Q: What does r2SCAN+rVV10 give for AuHgCd (P3m1)?
A: The crystal density is 13.81 g/cc, the energy above the lowest-energy combination of other phases is 143 meV per atom, the cohesive energy (E$_{coh}$) is 1.96 eV atom⁻¹ and the DOS at E$_{F}$ is 0.33 per eV per atom.

Q: What does r2SCAN+rVV10 give for Zr10Ir9AuGe2Sb8 (Cm)?
A: The crystal density is 10.57 g/cc, the energy above the lowest-energy combination of other phases is 16 meV per atom and the cohesive energy (E$_{coh}$) is 6.44 eV atom⁻¹.

Task: estimate the r2SCAN+U result for NiNbSbO6 (P-421m).
Answer: crystal density 6.03 g/cc and energy above the lowest-energy combination of other phases 32 meV per atom

Task: estimate the r2SCAN meta-GGA result for tetragonal Al$_{3}$Ru$_{2}$ReGe$_{2}$ (P$\bar{4}$n2, No. 118).
Answer: crystal density 8.51 g/cc, energy above the lowest-energy combination of other phases 210 meV per atom, cohesive energy (E$_{coh}$) 5.12 eV atom⁻¹ and DOS at E$_{F}$ 0.79 per eV per atom